When a system of two uncharged Al atoms in free space (different orbitals for different spins, lowest state found) is calculated with scalar-relativistic r2SCAN (remark: spin-contaminated, so the true ground state's may differ), the 2M_S at R = 0.35 Å is 0.00, the 2M_S at R = 0.4 Å is 0.00 and the 2M_S at R = 0.45 Å is 0.00.

We ran r2SCAN+rVV10//rev-vdW-DF2 on cyclo[CCCH2CHCCHCH2CH]* on Ir(111) (remark: the same calculation in rev-vdW-DF2 missed its lab check) and found that its formation energy with CH4(g) and H2(g) as reference states is 7.92 eV.

We ran HSE06-D3(BJ)//r2SCAN+rVV10 with a CCSD(T) cluster correction on the reaction SnCl4(g) + H* → SnCl3* + HCl(g) (exchange with a surface group; the two bonds swap partners) at a surface Si atom at a step's edge on Si(001)-(2×1)-H surface with SB steps (unrebonded) (lateral cell area of 4.73 nm²) (remark: not checked against measurements) and found that its Ea from the adsorbed state is 1.99 eV, its relative energy of the transition state (zero = separated reactants) is 1.52 eV, its reverse barrier from the adsorbed products is 1.94 eV and its overall energy barrier including desorption (largest rise from any state to a later one) is 1.99 eV.

We ran r2SCAN+rVV10 on Ga(NMe2)3 adsorbed on α-cristobalite SiO2(101) with 4.9 single silanols per nm² (molecularly adsorbed at 0.61 per nm²) (remark: at best metastable, as a reacted form is lower in r2SCAN+rVV10) and found that its surface preparation energy (distortion to the adsorption geometry) is 0.57 eV, its E_def(adsorbate) is 0.83 eV, its interaction energy of adsorbate and substrate frozen in their adsorbed geometries is -2.81 eV and its E_ads,nl (nonlocal dispersion part of the adsorption energy) is -0.48 eV.

When a (10-10)-oriented surface of C1 Si1 [P63mc] (4H polytype, 16.0 Å slab, relaxed in the 1×1 cell, cut between atomic planes 0.89 Å apart, with Si and C outermost on both sides, for the outermost C atom) is calculated with r2SCAN, the outward displacement from the ideal bulk position is -0.12 Å, the lateral displacement relative to the bulk-terminated position is 0.08 Å, the Bader charge is -2.47 e and the minimum C-Si distance is 1.716 Å.

When monoclinic (P21/c) ZrO2 with Ce on 6.25% of the cation sites (clamped to the polar phase's (001) plane at -3% biaxial strain, in its own lowest orientation, one quasi-random Zr30Ce2O64 cell) is calculated with r2SCAN (remark: not checked against measurements; the monoclinic phase is strongly distorted), the direction-averaged clamped-strain static permittivity is 21.3, the clamped out-of-plane static dielectric constant with the long axis normal to the film and the 2-fold axis in-plane is 18.6, the mean optical dielectric constant is 4.97, the lowest principal static κ at fixed strain is 18.0, the middle principal static relative permittivity at fixed strain is 20.3 and the largest principal static dielectric constant at fixed strain is 25.6.

We ran B2GP-PLYP-D3(BJ)//ωB97X-D3(BJ) on the gas-phase dissociative ionization e⁻ + Sn(NEtMe) → Sn⁺ + NEtMe + 2 e⁻ (remark: not checked against measurements) and found that its 0 K thermochemical threshold energy is 9.64 eV.

When SiCl2* → SiCl* + Cl* on the Si/Ti-terminated C54-TiSi2(131) surface (lattice parameters a < b < c) is calculated with harmonic transition-state theory on optB88-vdW//rev-vdW-DF2 (remark: the same calculation in rev-vdW-DF2 missed its lab check on barriers), the 200 °C forward rate constant, log10(k/s⁻¹) is 12.3, the 300 °C forward rate constant, log10(k/s⁻¹) is 12.3, the 400 °C forward rate constant, log10(k/s⁻¹) is 12.4, the log₁₀(k_−1/s⁻¹), reverse step, per site with θ = 1 for each reacting adsorbate, T = 300 °C is 9.3 and the log10 of the probability of reaction per surface impingement from the gas at 300 °C is 0.0.

When an In atom (bonded to 6 O; 3.09 Å from the defect) at interstitial H (charge -1; as H on metal; nearest metals Ga at 1.6 Å, Zn at 2.3 Å, Zn at 2.5 Å, In at 3.1 Å and Ga at 3.1 Å) in a-InGaZnO4 (cooling rate 270 K/ps) is calculated with HSE06 on r2SCAN geometries (remark: such values missed their lab check, which had only other elements; a learned potential made the glass; usually not the lowest form at this charge), the C_Q (e²qQ/h) of ¹¹⁵In is 380 MHz.

We ran scalar-relativistic ωB97M-V on the isolated neutral Nb–Tl diatomic system (lowest state found, referenced to the free atoms) (remark: not checked against measurements; lacks spin-orbit coupling, which matters here) and found that its V(r = 1.1 Å) is 181.6 eV, its V(r = 1.2 Å) is 120.0 eV, its V(r = 1.3 Å) is 80.71 eV, its V(r = 1.4 Å) is 54.67 eV, its V(r = 1.5 Å) is 37.03 eV and its V(r = 1.6 Å) is 25.02 eV.

We ran r2SCAN with semicore states on an O atom (bonded to 4 In at 2.09 to 2.32 Å) (the higher in coupling of 2 such) in amorphous In2O3 (non-defective cell, melt-quench realization 2) (remark: such values missed their lab check; a learned potential made the glass) and found that its nuclear quadrupole coupling constant C_Q of ¹⁷O is -1.97 MHz.

When the gas-phase electron-impact dissociative ionization CClI3 + e⁻ → I⁺ + CClI2 + 2e⁻ is calculated with PBE0-D3(BJ)//ωB97X-D3(BJ), the 0 K thermochemical threshold energy is 11.87 eV.

When wurtzite AlN with Zn on 12.5% of the cation sites and Hf on 12.5% of the cation sites (stress-free, one quasi-random Al36Zn6Hf6N48 cell, uniform polarization reversal through the layered hexagonal structure) is calculated with LDA (remark: the same calculation in r2SCAN+rVV10 missed its lab check; real films switch at far lower fields), the Ec,int from the path's maximum slope, forward direction is 18.1 MV/cm and the backward intrinsic coercive field (maximum-slope estimate from the switching path) is 18.7 MV/cm.

When the homogeneous gas reaction in which BF3 and AlCl3 swap ligands to yield BClF2 and AlCl2F is calculated with CCSD(T)//ωB97X-D3(BJ) (remark: not checked against measurements), the ΔH_rxn at 298 K is 40.5 kJ mol⁻¹.

We ran PBE0-D3(BJ) on r2SCAN+rVV10 geometries on the reaction Si-O + HBr → Si-Br + H-O of one molecule with one Si-O bond in Si22C22O33H66 supercell representing low-k OSG (SiCOH) with one terminal methyl per Si (lowest obtained in a survey of bonds of the same type) (remark: barely checked against measurements; the glass is a bond-switching model; probably about 0.2 eV too low, to judge by coupled cluster on molecules) and found that its relative TS energy ΔETS (w.r.t. the gas-phase reactant and guest-free glass) is 0.72 eV.

When substitutional Hf on the Al site in α-Al2O3 (charge 0, spin 1/2, about C3 symmetry, nucleus: Al with 6 O at 1.85 to 1.99 Å, 5.02 Å from the atom with the most spin, mean of 3 alike) is calculated with r2SCAN on HSE06 geometries (remark: the isotropic part lacks core polarization), the ²⁷Al Fermi contact coupling A_iso is 5.56 MHz and the ²⁷Al anisotropic hyperfine constant b (A∥ = a + 2b) is 0.35 MHz.

When aqueous [AlF5(H2O)]²⁻ (octahedral, singlet) is calculated with ωB97M-V/SMD//B3LYP-D4 with no outer waters, the highest occupied orbital eigenvalue εH is -10.733 eV, the E_LUMO (possibly a diffuse state) is 0.831 eV, the solvation energy ΔE_solv in implicit solvent is -954.4 kJ mol⁻¹ and the μ about the COM is 7.82 D.

We ran r2SCAN+rVV10 on Pb-doped polar orthorhombic ZrO2 (Pca2₁) with Pb on 6.25% of cation sites and charge-compensating vacancies on 3.12% of O sites (fully relaxed, one Zr30Pb2O62 SQS, uniform shift-across (SA) switching path through Pbcm, O passing through the cation planes) (remark: not checked against measurements) and found that its barrier height for polarization switching is 115.1 meV per formula unit, its total energy change on polarization reversal with the dopant configuration frozen is 0.1 meV per formula unit and its spontaneous polarization Ps (half the switched charge along c) is 62.9 μC/cm2.

We ran r2SCAN+rVV10//rev-vdW-DF2 on *HfCl4 → *HfCl3 + *Cl on the Hf/N-terminated HfN(100) facet (remark: the same calculation in rev-vdW-DF2 missed its lab check; the program warned about an electronic state) and found that its reaction barrier measured from the adsorbed reactant is 1.17 eV and its Ea,app (from the gas-phase reactant) is -3.82 eV.

We ran ωB97M-V/C-PCM//B3LYP-D4 on aqueous-phase Y–O bond scission by HF + H3O⁺ in the Y2O3 model cluster YCl2(H2O)-OY(OH)2(H2O) (via initial addition of the incoming ligand to the metal, 1 M etchant as a preformed complex, 3 added explicit waters) (remark: this method missed its lab check; the metal has fewer neighbors than in many solids, so may react far more easily than its film; the metal may hold too few waters; ωB97M-V's barriers on metals are below measured ones; forms with a further bridge, which can be much lower, were left out) and found that its Gibbs energy of activation at 25 °C taken as the largest increase from the reactants or any preceding minimum is 72.1 kJ mol⁻¹ and its log10 of the Eyring rate constant per bond (s⁻¹) at 25 °C and 1 M preassociated etchant is 0.2.

We ran PBE0-D3(BJ)/SMD//B3LYP-D4 with no outer waters on the aqueous conversion of [Hf(NO3)(OH)(H2O)5]²⁺ (dodecahedral, singlet, ligand bound by 2 O) to [Hf(NO3)(OH)(H2O)6]²⁺ (tricapped trigonal prismatic, singlet, ligand bound by 2 O) (balanced by liquid water; ligand, in any protonation state: nitrate) (remark: not checked against measurements) and found that its standard free energy change ΔG° at 25 °C is 20.4 kJ mol⁻¹.

When an O vacancy with 2 N in place of 2 O beside it near the interface of amorphous HfO2 on amorphous In2O3 (2.0 Å into the amorphous HfO2 from interface 1) is calculated with HSE06 (remark: one site in one model; a lower structure may be missing; a nearby site is lower; a lower state of another sort isn't counted; includes a wider rearrangement of the stack; an unsure charge correction; not checked against measurements), the reaction energy of passivation referenced to N2 and O2 molecules (exothermic < 0), Fermi level at amorphous In2O3 mid-gap is 7.30 eV.

When atomic O on O-precovered Rh(111) (10.2 O/nm²) (lateral cell area: 1.57 nm²) is calculated with RPBE//rev-vdW-DF2 (remark: the same calculation in rev-vdW-DF2 missed its lab check on clean surfaces; the clean surface's cell may differ in width), the shift in adsorption energy vs. the clean surface (positive if weaker) is 1.06 eV.

We ran r2SCAN on the Σ3 (111)[1-10] symmetric tilt grain boundary in bcc Mo (remark: this method missed its lab check) and found that its grain boundary energy per unit area is 2.026 J/m^2 and its areal excess volume is 0.26 Å.

When a gain peak (mostly the antisymmetric C-H stretch of CH3 bonded to N; the higher in wavenumber of 2 such) in the infrared difference spectrum (after less before, reacting groups only, field normal to the surface, 20 cm-1 line width) of the step SiMe3(NMe2) → SiMe3* + NMe2* on bare AlN(10-10) (A_cell = 0.9 nm²) is calculated with r2SCAN+rVV10 (remark: the product may have lower forms), the vibrational frequency in the harmonic approximation is 2978 1/cm.

When *CH3C(CH2)CH3 → *CH3C(CH2)CH2 + *H on the Al/Sc-terminated Al3Sc(111) facet is calculated with harmonic transition-state theory on RPBE//rev-vdW-DF2, the 200 °C forward rate constant, log10(k/s⁻¹) is 4.3, the 300 °C forward rate constant, log10(k/s⁻¹) is 5.6, the 400 °C forward rate constant, log10(k/s⁻¹) is 6.5, the log₁₀(k_−1/s⁻¹), reverse step, per site with θ = 1 for each reacting adsorbate, T = 300 °C is 6.9 and the log10 of the probability of reaction per surface impingement from the gas at 300 °C is -11.4.

When the etch step (*Ge)(*Si)SiCl2 + Cl(g) → (*Si)SiCl3 + *Ge• (Cl• breaking the Si-Ge back bond, from the Si side; once the site has reacted with 1 Cl2) on Si0.5Ge0.5(100) 2×1 with a single Cl bonded to each dimer atom (A = 1.22 nm² per surface cell) is calculated with HSE06-D3(BJ)//r2SCAN+rVV10 with a CCSD(T) cluster correction (remark: not checked against measurements; includes the strain of a crowded layer; its electronic state is in doubt; one random arrangement of the alloy; without the halogen atom's spin-orbit coupling), the reaction energy relative to the separated reactants is -2.19 eV.

When a free-standing (112) film of 8 cation layers cut from tetragonal (P42/nmc) HfO2 (indexed on a 3.6 × 3.6 × 5.2 Å cell, with 1 × (O replaced by 2 F) on each face per 36 Å² cell) is calculated with r2SCAN+rVV10 (remark: not checked against measurements; it may have no barrier to the lower form; only metastable), the mean QTAIM charge of the cations in cation plane 1 from the surface (top and bottom averaged) is 2.67 e, the mean QTAIM charge of the cations in cation plane 2 from the surface (top and bottom averaged) is 2.65 e, the mean QTAIM charge of the cations in cation plane 3 from the surface (top and bottom averaged) is 2.68 e and the mean QTAIM charge of the cations in cation plane 4 from the surface (top and bottom averaged) is 2.66 e.

We ran rev-vdW-DF2 on BH2OC(CF3)(CHC(CF3)(O)) adsorbed on Ru(0001) and found that its ΔE_ZPE,ads is -0.16 eV, its Bader net charge Q_ads is -1.19 e, its work function change upon adsorption at one adsorbate per 1.59 nm² is 0.18 eV and its maximum harmonic vibrational wavenumber of the adsorbate is 3031 1/cm.

When the TaCl5* + SiCl3* → TaCl4* + SiCl4* step on the (10-12) surface of TaSi2 with Si termination is calculated with RPBE//rev-vdW-DF2 (remark: this method puts whole depositions too far uphill), the reaction energy with each species adsorbed separately is 0.14 eV.

When a (100)-cut slab of alpha-PbO2-type TiO2 (Pbcn) with 10 cationic layers and vacuum on both sides (indexed with a = 4.5 Å, b = 5.5 Å, c = 4.9 Å, no adsorbates) is calculated with LDA on r2SCAN+rVV10 geometries (remark: not checked against measurements; these methods wrongly put other TiO2 phases below rutile), the formation energy from the bulk rutile polymorph (P42/mnm) is 224.8 meV per cation and the bulk energy of the corresponding polymorph with respect to rutile (P42/mnm) is -28.2 meV per cation.

We ran DLPNO-CCSD(T)/CBS//B3LYP-D4 plus ωB97M-V/SMD solvation on Si–C bond cleavage by aqueous F⁻ in the low-k organosilicate cluster model SiF3-CH3 (extra explicit waters: 3, etchant: 1 M, mechanism: associative) (remark: this method missed its lab check) and found that its activation free energy at 25 °C (largest rise from the reactants or any earlier minimum, on or off the pathway) is 135.1 kJ mol⁻¹ and its log10 k (Eyring, per bond, k in s⁻¹, 25 °C, 1 M etchant) is -10.9.